DFT results

Cs3Cl2Br(11-20) slab [P-3m1], 9.9 Å film; LAK; VBM depth below vacuum: 5.6 eV